MS2 gives the (100) face of ordered Zr0.5Ti0.5O2 (space group I-4m2) (5.9-Å-thick slab) (remark: doubtful: it includes the strain energy of another functional's geometry) a surface energy σ of 0.89 J/m².
DFT (PBEsol) gives a substitutional Fe impurity at the Ti site in TiOTe (space group P3m1) (substituted fraction x = 1/9) a N(E) within ~0.4 eV of EF of 0.505 states/eV per atom, a spin polarization near the Fermi level of -12.70 %, a total magnetic moment per cell of 2.901 μB and a maximum site-projected spin moment of 2.781 μB.
In experiments on HfSe2 (P-3m1), a = 3.742, c = 6.16 Å. PBE+D3(BJ) gives 1T-hafnium diselenide (space group P-3m1) a unit-cell parameter a of 3.726 Å and a lattice parameter c of 6.132 Å.
PBE+D3(BJ) predicts that a substitutional I impurity at the Te site (site 3 of 3) in Mo4S3Se2Te3 (space group Cm) (substituted fraction x = 1/6) has a computed largest Eg near the Fermi energy of 0.514 eV and a computed energy of the lowest unoccupied state relative to the highest occupied state of 0.000 eV.
r²SCAN+D3(BJ) predicts that a sheet of TaRhTe4 (space group Pmn21) (2 layers) has a workfunction of 4.56 eV.
DFT (PBEsol) gives PbCdSe2 (space group R-3m) a compression modulus of 63 GPa.
DFT (PBEsol) gives the (11-20) face of ordered Hg0.4Zn0.6S (space group R3m) (5.9-Å-thick slab) an EA of 4.26 eV.
r2SCAN meta-GGA predicts that P substituting for O (next to 1 Ir) in Ba2IrO4 (space group I4/mmm) (1 in 20) has a N(E) within ~0.4 eV of EF of 0.513 states/eV per atom.